## MoZrCN [P4mm]
PET-OMat-S (machine-learned potential) results
atomic volume: 11.5 Å³ per atom